Relaxed structures from a DFT study of a W vacancy near the interface of amorphous HfO2 on monolayer WSe2

They can include metastable forms and reference structures, such as a clean host or a free molecule. Learned potentials proposed many of the starting structures, and made any amorphous part.

A periodic cell (H8Hf50O104Se32W15, charge -2), relaxed in r2SCAN+rVV10:
209
Lattice="13.1978 0 0 0 11.4296 0 0 0 20.1295" pbc="T T T"
Se 1.929 0.651 1.506
Se 8.677 0.661 1.536
Se 10.306 3.506 1.545
Se 5.25 6.286 1.549
Se 8.608 6.403 1.517
Se 11.93 0.643 1.586
Se 3.651 3.408 1.633
Se 0.355 3.497 1.561
Se 6.972 3.47 1.557
Se 1.994 6.327 1.625
Se 11.931 6.361 1.57
Se 0.376 9.196 1.588
Se 10.272 9.232 1.572
Se 6.902 9.3 1.633
Se 5.297 0.659 1.732
Se 3.608 9.291 1.785
W 1.959 2.493 3.246
W 8.671 2.547 3.211
W 11.918 2.556 3.239
W 6.984 5.396 3.177
W 10.262 5.421 3.198
W 5.201 8.165 3.23
W 8.609 8.288 3.213
W 11.91 8.264 3.246
W 10.271 11.131 3.244
W 5.347 2.604 3.313
W 3.636 5.333 3.257
W 0.331 5.372 3.255
W 1.969 8.226 3.296
W 0.367 11.095 3.254
W 7.053 11.278 3.262
Se 2.16 0.513 4.712
Se 8.602 6.377 4.848
Se 6.893 9.266 4.825
Se 11.927 0.646 4.911
Se 8.708 0.695 4.941
Se 3.62 3.437 4.933
Se 0.34 3.482 4.932
Se 7.063 3.543 4.87
Se 10.274 3.54 4.885
Se 1.974 6.299 4.92
Se 5.326 6.275 4.861
Se 11.882 6.353 4.908
Se 0.353 9.196 4.946
Se 10.242 9.217 4.909
Se 3.697 9.039 5.021
Se 5.483 0.747 5.104
H 3.004 5.882 6.974
H 5.88 6.662 7.055
O 5.458 3.467 7.243
H 8.504 7.094 7.298
H 0.442 0.336 7.461
O 3.574 6.109 7.726
O 0.173 10.866 7.713
O 0.992 2.08 7.755
O 10.982 2.544 7.793
Hf 6.003 1.697 7.934
O 6.191 6.315 7.908
O 8.431 7.753 8.004
O 2.836 9.401 8.224
O 4.066 0.975 8.277
O 8.002 1.364 8.421
O 13.111 5.021 8.531
O 1.07 7.672 8.548
Hf 12.718 3.131 8.595
Hf 5.04 4.696 8.721
O 11.968 8.653 8.918
O 6.065 11.145 8.907
O 10.71 6.4 9.044
Hf 2.439 1.898 9.07
O 3.213 3.801 9.14
Hf 3.023 7.522 9.109
Hf 0.697 9.66 9.102
Hf 9.933 2.045 9.314
Hf 10.044 8.267 9.316
Hf 4.113 10.498 9.281
O 5.045 8.54 9.352
Hf 6.865 7.494 9.487
O 5.874 2.902 9.645
O 8.788 3.766 9.597
Hf 12.771 6.691 9.565
O 9.884 11.241 9.682
O 2.137 11.415 9.815
O 8.145 9.218 9.873
Hf 7.816 11.252 9.868
O 11.837 1.344 10.145
O 0.884 2.928 10.216
O 6.526 5.495 10.204
O 4.107 6.055 10.218
O 11.304 3.631 10.331
Hf 9.942 5.186 10.608
O 1.663 6.244 10.603
O 2.271 9.046 10.642
O 8.831 7.045 10.738
O 13.077 10.573 10.918
Hf 7.295 3.328 10.996
Hf 2.398 4.367 10.986
O 8.378 1.466 11.071
O 3.219 2.137 11.122
O 13.146 8.018 11.205
O 10.525 9.005 11.228
Hf 11.194 11.147 11.262
O 11.598 6.061 11.411
O 4.317 10.773 11.352
O 6.424 7.855 11.602
O 7.072 10.513 11.693
Hf 12.67 2.66 11.761
Hf 1.713 10.969 11.842
Hf 5.256 6.079 11.899
O 8.867 4.347 12.123
Hf 1.755 7.733 12.142
Hf 8.478 8.777 12.076
O 6.299 1.917 12.314
Hf 4.396 1.289 12.429
O 0.906 4.22 12.371
O 3.779 4.697 12.389
O 6.342 4.446 12.523
O 3.856 7.813 12.471
O 0.755 1.226 12.645
O 11.227 1.302 12.59
Hf 5.31 9.385 12.613
Hf 11.73 7.653 12.665
O 9.373 10.662 12.895
Hf 7.646 0.523 13.151
O 1.391 9.471 13.178
O 11.793 3.718 13.302
O 2.956 0.16 13.357
O 9.767 8.064 13.527
O 0.462 7.057 13.587
O 5.605 11.297 13.64
O 7.195 8.958 13.73
O 11.971 9.473 13.749
O 8.595 2.244 13.805
Hf 7.855 4.216 13.931
O 3.686 2.474 13.993
Hf 0.041 5.031 14.108
O 7.985 6.22 14.128
O 5.257 6.309 14.083
Hf 10.571 2.395 14.203
O 11.446 6.191 14.16
Hf 4.282 4.356 14.425
Hf 1.861 1.515 14.466
O 2.693 5.603 14.587
O 4.852 9.001 14.638
O 0.658 3.092 14.813
Hf 10.276 9.972 14.784
O 10.552 0.568 15.084
O 6.238 3.85 15.074
O 9.608 4.258 15.144
Hf 6.649 7.554 15.104
Hf 0.375 9.334 15.137
O 7.669 0.038 15.15
Hf 9.761 6.482 15.177
Hf 3.535 7.294 15.263
O 1.189 11.246 15.452
Hf 5.606 10.764 15.604
O 2.203 8.673 15.777
O 10.181 8.309 15.999
O 11.473 2.613 16.087
O 13.151 5.143 16.117
O 11.952 10.156 16.197
O 5.212 7.131 16.442
O 2.263 2.089 16.472
O 4.208 3.999 16.53
O 7.948 6.879 16.476
O 13.133 7.845 16.644
O 6.035 1.15 16.728
O 6.648 9.412 16.67
O 3.99 11.102 16.83
O 8.095 2.876 16.899
Hf 0.22 3.208 16.889
Hf 11.398 0.577 17.04
Hf 8.221 0.79 17.041
O 9.557 10.663 16.952
Hf 6.164 3.396 17.083
O 10.192 5.833 17.107
O 2.967 6.559 17.069
Hf 10.08 3.734 17.253
Hf 1.918 0.142 17.416
O 0.052 1.18 17.585
Hf 12.397 6.158 17.822
Hf 1.709 7.98 17.827
O 9.943 1.659 17.925
Hf 10.615 9.001 17.867
O 6.442 5.144 18.047
Hf 3.175 3.131 18.088
O 11.891 4.119 18.133
Hf 4.713 6.451 18.252
O 1.376 9.922 18.259
O 1.383 3.783 18.355
Hf 8.123 6.432 18.357
Hf 5.027 0.539 18.509
O 7.29 0.048 18.64
O 5.188 2.62 18.682
O 8.796 8.425 18.651
Hf 6.949 9.432 18.667
O 3.076 1.154 18.787
O 11.349 7.518 18.826
O 11.475 10.678 18.764
O 8.989 4.585 18.926
O 0.787 6.604 18.866
O 6.42 7.474 18.951
O 3.585 8.025 18.977
O 3.591 4.957 19.157
O 5.156 10.108 19.194
H 12.329 10.612 19.215
H 2.681 5.287 19.306
H 4.016 8.849 19.311
H 8.504 4.01 19.534

A periodic cell (H8Hf50O104Se32W15, charge -2), relaxed in r2SCAN+rVV10:
209
Lattice="13.1978 0 0 0 11.4296 0 0 0 20.1295" pbc="T T T"
Se 1.822 0.732 1.415
Se 11.883 0.663 1.546
Se 0.323 3.543 1.512
Se 7.006 3.49 1.532
Se 10.296 3.502 1.539
Se 8.644 6.395 1.529
Se 8.614 0.63 1.591
Se 3.683 3.368 1.637
Se 2.037 6.326 1.597
Se 5.291 6.35 1.578
Se 11.957 6.369 1.555
Se 0.44 9.208 1.581
Se 10.316 9.233 1.575
Se 6.992 9.265 1.596
Se 5.24 0.625 1.798
Se 3.655 9.395 1.828
W 1.874 2.514 3.198
W 8.659 2.565 3.219
W 11.923 2.568 3.215
W 3.659 5.339 3.239
W 0.354 5.391 3.237
W 7.007 5.392 3.181
W 10.303 5.415 3.196
W 8.652 8.285 3.226
W 11.964 8.256 3.232
W 0.332 11.136 3.195
W 10.287 11.138 3.243
W 5.464 2.538 3.286
W 2.106 8.21 3.285
W 5.362 8.268 3.265
W 7.04 11.097 3.329
Se 2.111 0.587 4.682
Se 3.637 3.379 4.846
Se 5.344 6.307 4.838
Se 8.648 6.357 4.846
Se 8.695 0.677 4.931
Se 11.935 0.665 4.893
Se 0.332 3.507 4.919
Se 10.29 3.531 4.881
Se 7.081 3.555 4.897
Se 2.019 6.286 4.91
Se 11.923 6.364 4.906
Se 0.434 9.234 4.884
Se 7.016 9.185 4.94
Se 10.314 9.216 4.903
Se 3.73 9.064 5.033
Se 5.475 0.72 5.121
H 2.991 5.882 6.959
H 5.868 6.609 7.034
O 5.413 3.444 7.235
H 8.482 7.065 7.285
H 0.402 0.338 7.461
O 3.544 6.096 7.727
O 0.135 10.87 7.721
O 0.962 2.095 7.761
O 10.981 2.509 7.814
Hf 5.978 1.674 7.914
O 6.167 6.279 7.9
O 8.4 7.726 7.988
O 2.797 9.4 8.227
O 4.036 0.966 8.281
O 7.982 1.343 8.419
O 13.093 5.034 8.518
Hf 12.697 3.152 8.611
O 1.043 7.672 8.554
Hf 5.009 4.672 8.718
O 11.941 8.647 8.914
O 6.039 11.127 8.889
O 10.681 6.397 9.026
Hf 2.411 1.895 9.07
Hf 3 7.514 9.102
Hf 0.668 9.659 9.105
O 3.175 3.797 9.151
Hf 9.91 2.014 9.324
Hf 10.01 8.265 9.296
O 5.014 8.529 9.329
Hf 4.088 10.489 9.274
Hf 6.832 7.47 9.468
O 5.85 2.883 9.633
O 8.77 3.741 9.585
Hf 12.736 6.697 9.562
O 9.86 11.2 9.695
O 8.105 9.196 9.848
O 2.105 11.414 9.818
Hf 7.792 11.23 9.854
O 11.753 1.329 10.24
O 0.843 2.907 10.233
O 6.501 5.463 10.204
O 4.093 6.056 10.209
O 11.294 3.635 10.332
Hf 9.914 5.177 10.583
O 1.644 6.242 10.61
O 2.24 9.053 10.649
O 8.789 7.028 10.713
O 13.041 10.571 10.929
Hf 7.267 3.316 10.983
Hf 2.359 4.356 10.999
O 8.369 1.446 11.066
O 3.189 2.132 11.125
O 13.118 8.015 11.204
O 10.486 8.976 11.213
O 4.31 10.763 11.341
Hf 11.147 11.108 11.318
O 11.559 6.064 11.397
O 6.388 7.838 11.581
O 7.059 10.493 11.682
Hf 12.629 2.64 11.793
Hf 1.677 10.978 11.835
Hf 5.227 6.065 11.894
O 8.833 4.35 12.099
Hf 1.727 7.731 12.136
Hf 8.442 8.742 12.058
O 6.278 1.891 12.278
Hf 4.379 1.271 12.411
O 0.867 4.223 12.379
O 3.737 4.703 12.397
O 6.297 4.416 12.527
O 3.825 7.806 12.459
Hf 5.279 9.363 12.61
O 0.745 1.234 12.661
O 11.238 1.243 12.707
Hf 11.694 7.647 12.659
O 9.366 10.658 12.873
Hf 7.63 0.511 13.12
O 1.352 9.48 13.182
O 2.939 0.15 13.346
O 11.772 3.703 13.33
O 9.73 8.037 13.497
O 0.442 7.06 13.596
O 5.598 11.286 13.633
O 7.147 8.927 13.708
O 11.908 9.5 13.695
O 8.551 2.241 13.777
Hf 7.84 4.218 13.911
O 3.691 2.464 13.982
Hf 0.021 5.032 14.125
O 7.965 6.218 14.102
O 5.231 6.305 14.079
Hf 10.524 2.395 14.237
O 11.432 6.184 14.151
Hf 4.293 4.344 14.426
Hf 1.873 1.522 14.464
O 2.694 5.576 14.63
O 4.801 8.987 14.643
O 0.681 3.113 14.829
Hf 10.222 10.023 14.787
O 6.247 3.862 15.08
O 9.593 4.247 15.123
Hf 6.635 7.535 15.109
Hf 0.337 9.386 15.085
O 7.707 11.354 15.109
Hf 9.742 6.482 15.155
O 10.267 0.639 15.255
Hf 3.506 7.268 15.294
O 1.221 11.231 15.448
Hf 5.626 10.728 15.584
O 2.063 8.571 15.79
O 10.162 8.333 15.938
O 11.498 2.6 16.087
O 13.15 5.178 16.146
O 11.928 10.285 16.052
O 5.202 7.098 16.446
O 2.283 2.078 16.472
O 4.231 3.964 16.528
O 7.954 6.833 16.453
O 6.681 9.352 16.62
O 6.072 1.12 16.66
O 12.899 7.998 16.819
O 4.01 11.065 16.819
Hf 8.296 0.767 16.95
O 8.131 2.851 16.867
Hf 0.247 3.212 16.894
Hf 11.402 0.578 17.117
Hf 6.203 3.401 17.087
O 10.223 5.816 17.069
O 2.964 6.582 17.121
O 9.611 10.601 17.109
Hf 10.091 3.719 17.251
Hf 1.954 0.148 17.417
O 0.081 1.188 17.587
Hf 10.801 8.912 17.792
Hf 12.369 6.111 17.896
Hf 1.68 7.997 17.86
O 9.965 1.672 17.977
Hf 3.22 3.12 18.095
O 6.453 5.143 18.055
O 11.902 4.083 18.159
O 1.427 3.79 18.348
Hf 8.173 6.442 18.349
Hf 4.744 6.485 18.285
O 1.387 9.945 18.293
Hf 5.087 0.506 18.463
O 7.33 0.056 18.558
O 8.872 8.385 18.586
Hf 7.073 9.439 18.602
O 5.242 2.586 18.665
O 11.693 10.567 18.71
O 3.128 1.138 18.773
O 9.014 4.577 18.91
O 0.782 6.609 18.888
O 11.255 7.397 18.908
O 6.472 7.495 18.928
O 3.577 8.062 18.993
H 12.609 10.478 19.026
O 3.655 4.948 19.159
O 5.258 10.091 19.164
H 2.746 5.269 19.324
H 4.029 8.882 19.313
H 8.536 4.007 19.529

A periodic cell (H8Hf50O104Se32W15, charge -2), relaxed in r2SCAN+rVV10:
209
Lattice="13.1978 0 0 0 11.4296 0 0 0 20.1295" pbc="T T T"
Se 1.863 0.655 1.54
Se 11.874 0.671 1.547
Se 0.312 3.519 1.515
Se 6.978 3.502 1.52
Se 10.275 3.5 1.53
Se 1.996 6.319 1.54
Se 5.249 6.333 1.513
Se 8.604 6.395 1.509
Se 11.917 6.352 1.539
Se 0.307 9.207 1.491
Se 10.271 9.246 1.549
Se 7.008 9.295 1.545
Se 8.632 0.664 1.553
Se 3.646 3.379 1.65
Se 5.292 0.653 1.762
Se 3.614 9.523 1.964
W 1.85 2.514 3.225
W 8.633 2.573 3.206
W 11.899 2.573 3.219
W 0.347 5.389 3.217
W 3.627 5.388 3.216
W 6.947 5.41 3.165
W 10.259 5.413 3.175
W 1.851 8.197 3.189
W 5.443 8.209 3.173
W 8.619 8.301 3.196
W 11.908 8.267 3.201
W 0.267 11.069 3.203
W 10.263 11.158 3.226
W 5.436 2.576 3.283
W 7.069 11.139 3.281
Se 3.672 9.559 4.354
Se 2.004 0.604 4.746
Se 3.615 3.427 4.848
Se 5.294 6.356 4.836
Se 8.608 6.372 4.819
Se 8.687 0.694 4.921
Se 11.899 0.663 4.896
Se 0.301 3.53 4.923
Se 10.257 3.542 4.871
Se 7.057 3.582 4.884
Se 1.987 6.356 4.888
Se 11.884 6.36 4.867
Se 0.324 9.201 4.905
Se 6.993 9.216 4.901
Se 10.266 9.221 4.88
Se 5.489 0.742 5.088
H 2.959 5.784 7.012
H 5.923 6.593 7.021
O 5.442 3.432 7.229
H 8.515 7.073 7.276
H 0.448 0.3 7.42
O 0.991 2.064 7.74
O 3.578 6.078 7.697
O 0.183 10.834 7.688
O 10.981 2.53 7.779
Hf 6 1.665 7.909
O 6.203 6.271 7.895
O 8.436 7.725 7.989
O 2.885 9.359 8.157
O 4.067 0.946 8.264
O 8.002 1.34 8.41
O 13.12 5.001 8.516
O 1.08 7.653 8.528
Hf 12.719 3.11 8.579
Hf 5.045 4.662 8.709
O 11.974 8.635 8.901
O 6.064 11.115 8.894
O 10.716 6.38 9.028
Hf 2.439 1.873 9.051
O 3.213 3.776 9.127
Hf 3.034 7.496 9.09
Hf 0.697 9.634 9.085
Hf 9.931 2.023 9.296
Hf 10.049 8.246 9.298
O 5.059 8.505 9.337
Hf 4.115 10.467 9.262
Hf 12.777 6.67 9.546
Hf 6.874 7.463 9.471
O 5.88 2.878 9.63
O 8.792 3.746 9.584
O 9.886 11.22 9.667
O 2.139 11.379 9.783
O 8.15 9.194 9.857
Hf 7.818 11.23 9.853
O 11.838 1.325 10.127
O 0.887 2.905 10.201
O 6.529 5.469 10.198
O 4.11 6.026 10.204
O 11.31 3.613 10.319
Hf 9.948 5.165 10.593
O 1.665 6.221 10.587
O 2.292 9.018 10.595
O 8.838 7.023 10.721
O 13.086 10.557 10.898
Hf 7.297 3.309 10.983
Hf 2.4 4.347 10.971
O 8.38 1.444 11.058
O 3.215 2.097 11.105
O 13.158 8.006 11.18
O 10.533 8.986 11.209
Hf 11.201 11.129 11.244
O 4.312 10.747 11.34
O 11.608 6.046 11.391
O 6.432 7.831 11.59
Hf 12.673 2.642 11.745
O 7.074 10.492 11.678
Hf 1.725 10.964 11.82
Hf 5.258 6.06 11.887
O 8.868 4.333 12.109
Hf 1.765 7.72 12.117
Hf 8.482 8.755 12.061
O 6.303 1.898 12.299
Hf 4.4 1.268 12.417
O 0.911 4.198 12.356
O 3.776 4.68 12.38
O 6.339 4.424 12.517
O 3.862 7.795 12.451
O 0.761 1.207 12.629
O 11.233 1.283 12.574
Hf 11.74 7.638 12.643
Hf 5.316 9.364 12.6
O 9.377 10.643 12.877
Hf 7.65 0.505 13.133
O 1.403 9.458 13.148
O 2.961 0.143 13.348
O 11.797 3.702 13.285
O 9.778 8.045 13.505
O 0.476 7.036 13.56
O 5.61 11.277 13.623
O 7.203 8.938 13.719
O 11.981 9.458 13.728
O 8.597 2.228 13.788
Hf 7.858 4.202 13.919
O 3.693 2.457 13.978
Hf 0.046 5.015 14.091
O 7.99 6.207 14.113
O 11.457 6.179 14.142
O 5.261 6.297 14.074
Hf 10.573 2.379 14.185
Hf 4.291 4.34 14.415
Hf 1.868 1.501 14.453
O 2.706 5.587 14.592
O 4.857 8.983 14.626
O 0.664 3.077 14.797
Hf 10.284 9.958 14.763
O 7.67 0.027 15.134
O 10.548 0.554 15.068
O 6.245 3.847 15.071
O 9.613 4.242 15.123
Hf 6.654 7.537 15.097
Hf 0.382 9.324 15.119
Hf 9.769 6.469 15.157
Hf 3.544 7.28 15.261
O 1.195 11.231 15.438
Hf 5.611 10.751 15.591
O 2.208 8.66 15.764
O 10.177 8.299 15.979
O 11.481 2.599 16.066
O 13.163 5.131 16.099
O 11.955 10.144 16.173
O 5.22 7.118 16.443
O 2.269 2.073 16.46
O 4.211 3.974 16.519
O 7.954 6.85 16.466
O 13.139 7.84 16.629
O 6.033 1.139 16.711
O 6.653 9.4 16.655
O 3.997 11.079 16.826
O 8.097 2.868 16.885
Hf 0.227 3.195 16.874
O 9.558 10.653 16.941
Hf 11.401 0.566 17.023
Hf 8.223 0.782 17.021
Hf 6.167 3.391 17.081
O 10.221 5.818 17.074
O 2.978 6.564 17.078
Hf 10.088 3.723 17.231
Hf 1.921 0.132 17.405
O 0.056 1.168 17.569
Hf 12.398 6.144 17.8
Hf 1.708 7.976 17.822
Hf 10.621 8.991 17.848
O 9.946 1.65 17.904
Hf 3.182 3.115 18.082
O 11.9 4.103 18.115
O 6.434 5.137 18.052
O 1.392 3.773 18.34
Hf 4.712 6.458 18.264
O 1.38 9.916 18.256
Hf 8.118 6.423 18.353
Hf 5.031 0.523 18.498
O 7.282 0.041 18.619
O 8.8 8.413 18.628
O 5.195 2.599 18.675
Hf 6.968 9.428 18.652
O 11.485 10.665 18.741
O 3.079 1.137 18.779
O 11.348 7.503 18.802
O 9.001 4.582 18.899
O 0.784 6.599 18.851
O 6.425 7.477 18.938
O 3.579 8.032 19.026
O 3.606 4.941 19.145
H 4.062 8.877 19.244
O 5.158 10.087 19.205
H 12.333 10.6 19.203
H 2.697 5.265 19.308
H 8.539 4.008 19.528

A periodic cell (H8Hf50O104Se32W15, charge -2), relaxed in r2SCAN+rVV10:
209
Lattice="13.1978 0 0 0 11.4296 0 0 0 20.1295" pbc="T T T"
Se 0.391 3.417 1.506
Se 7.05 3.537 1.545
Se 2.089 6.193 1.536
Se 8.706 6.426 1.542
Se 8.691 0.68 1.595
Se 11.913 0.688 1.556
Se 3.702 3.302 1.649
Se 10.361 3.527 1.573
Se 5.315 6.41 1.628
Se 12.053 6.376 1.586
Se 3.83 9.216 1.59
Se 7.112 9.309 1.591
Se 10.411 9.264 1.614
Se 2.074 0.509 1.81
Se 5.362 0.649 1.771
Se 0.625 9.209 1.805
W 8.7 2.606 3.235
W 0.444 5.278 3.217
W 3.668 5.279 3.212
W 7.057 5.44 3.193
W 10.364 5.444 3.212
W 8.727 8.317 3.245
W 1.922 2.555 3.296
W 5.501 2.572 3.293
W 11.97 2.556 3.274
W 12.019 8.251 3.282
W 5.457 8.408 3.262
W 7.122 11.148 3.317
W 0.177 11.224 3.344
W 10.33 11.193 3.284
W 2.545 9.958 3.474
Se 2.089 6.393 4.73
Se 5.337 6.392 4.787
Se 2.061 0.588 4.918
Se 3.69 3.402 4.893
Se 7.111 3.606 4.905
Se 10.322 3.575 4.902
Se 12.027 6.345 4.907
Se 8.702 6.39 4.864
Se 0.514 9.245 4.923
Se 10.375 9.241 4.939
Se 8.718 0.73 4.956
Se 11.864 0.732 5.046
Se 0.372 3.501 5.016
Se 7.123 9.256 4.96
Se 5.512 0.757 5.079
Se 3.97 9.215 5.256
H 2.98 5.942 6.883
H 5.833 6.613 7.01
O 5.408 3.442 7.228
H 8.462 7.05 7.281
H 0.354 0.354 7.51
O 3.498 6.105 7.695
O 0.933 2.085 7.773
O 10.959 2.506 7.824
O 0.076 10.888 7.763
Hf 5.955 1.672 7.921
O 6.131 6.282 7.876
O 8.374 7.716 7.98
O 2.761 9.395 8.214
O 4.009 0.961 8.267
O 7.956 1.341 8.42
O 13.071 5.032 8.524
Hf 12.673 3.153 8.62
O 1.007 7.67 8.553
Hf 4.976 4.675 8.699
O 11.909 8.644 8.915
O 6.011 11.124 8.887
O 10.654 6.391 9.02
Hf 2.389 1.889 9.072
O 3.148 3.794 9.14
Hf 2.961 7.503 9.088
Hf 0.631 9.655 9.116
Hf 9.888 2.01 9.333
Hf 9.981 8.259 9.29
O 4.981 8.524 9.313
Hf 4.058 10.48 9.264
Hf 6.8 7.468 9.451
O 5.816 2.883 9.628
O 8.747 3.739 9.579
Hf 12.706 6.694 9.562
O 9.836 11.199 9.7
O 8.077 9.19 9.833
Hf 7.769 11.224 9.848
O 2.082 11.409 9.816
O 0.82 2.903 10.238
O 6.467 5.465 10.179
O 4.056 6.046 10.193
O 11.722 1.329 10.261
O 11.272 3.635 10.336
Hf 9.89 5.175 10.58
O 1.615 6.242 10.608
O 2.215 9.054 10.641
O 8.761 7.023 10.707
O 13.017 10.574 10.94
Hf 7.242 3.315 10.97
Hf 2.333 4.357 10.991
O 8.345 1.444 11.064
O 3.166 2.126 11.119
O 13.091 8.019 11.199
O 10.457 8.973 11.208
O 4.287 10.761 11.332
Hf 11.12 11.103 11.331
O 11.532 6.068 11.395
O 6.358 7.835 11.563
O 7.041 10.49 11.673
Hf 12.609 2.637 11.803
Hf 1.656 10.983 11.834
Hf 5.198 6.059 11.877
Hf 8.417 8.734 12.048
O 8.816 4.338 12.093
Hf 1.7 7.735 12.128
O 6.256 1.895 12.274
Hf 4.359 1.269 12.405
O 0.847 4.226 12.377
O 3.718 4.69 12.386
O 3.799 7.801 12.444
O 6.287 4.423 12.504
Hf 5.251 9.357 12.597
O 0.729 1.237 12.667
O 11.223 1.235 12.73
Hf 11.669 7.649 12.66
O 9.347 10.659 12.87
Hf 7.611 0.51 13.108
O 1.33 9.485 13.179
O 2.922 0.15 13.345
O 11.759 3.702 13.339
O 9.701 8.029 13.489
O 0.419 7.066 13.591
O 5.58 11.284 13.621
O 7.116 8.919 13.689
O 11.879 9.504 13.689
O 8.531 2.235 13.777
Hf 7.819 4.209 13.899
O 3.674 2.462 13.979
Hf 0.01 5.037 14.127
O 7.942 6.208 14.09
O 5.201 6.294 14.056
Hf 10.503 2.4 14.246
O 11.415 6.185 14.151
Hf 4.263 4.343 14.422
Hf 1.859 1.522 14.47
O 2.655 5.571 14.609
O 4.77 8.984 14.629
O 0.673 3.119 14.834
Hf 10.193 10.037 14.791
O 6.218 3.846 15.057
O 9.577 4.248 15.115
Hf 9.718 6.482 15.145
Hf 6.612 7.526 15.086
Hf 0.312 9.395 15.078
O 7.695 11.327 15.093
O 10.208 0.657 15.288
Hf 3.473 7.259 15.281
O 1.21 11.234 15.454
Hf 5.607 10.722 15.567
O 2.032 8.562 15.782
O 10.152 8.338 15.925
O 11.909 10.319 16.029
O 11.491 2.598 16.09
O 13.135 5.186 16.148
O 7.94 6.854 16.432
O 5.18 7.075 16.412
O 2.277 2.083 16.477
O 4.217 3.986 16.537
O 6.064 1.114 16.632
O 6.661 9.336 16.588
O 8.123 2.848 16.847
O 12.855 8.022 16.816
O 3.997 11.071 16.816
Hf 8.293 0.767 16.919
Hf 0.241 3.221 16.9
Hf 11.392 0.583 17.134
Hf 6.194 3.396 17.067
O 10.181 5.817 17.071
O 2.937 6.558 17.104
O 9.599 10.59 17.118
Hf 10.079 3.716 17.256
Hf 1.947 0.157 17.423
O 0.072 1.197 17.602
Hf 10.804 8.905 17.781
Hf 12.355 6.119 17.9
Hf 1.677 8 17.852
O 9.95 1.675 17.983
O 6.468 5.141 18.013
Hf 3.212 3.137 18.11
O 11.888 4.089 18.158
Hf 8.175 6.432 18.322
Hf 4.735 6.472 18.251
O 1.378 9.95 18.29
Hf 5.087 0.507 18.444
O 1.42 3.796 18.356
O 7.321 0.049 18.528
O 5.25 2.573 18.646
O 8.867 8.376 18.576
Hf 7.083 9.429 18.556
O 11.694 10.558 18.706
O 3.116 1.144 18.791
O 9.007 4.568 18.918
O 0.75 6.647 18.883
O 11.228 7.39 18.91
O 6.464 7.491 18.901
O 3.609 8.102 18.884
H 12.609 10.458 19.023
H 4.1 8.928 19.146
O 5.265 10.084 19.137
O 3.751 4.915 19.192
H 8.525 4.002 19.539
H 2.971 5.222 19.712
